Computed values

crystal & symmetry & functional & d$_{avg}$ (Cd site to first-shell neighbours) [Å] \\
\hline
Cd4 Fe5 Mn1 & P4/mmm & PBEsol & 2.857 \\
Cd1 N3 & P2$_1$/c & r2SCAN+D3(BJ) & 2.357 \\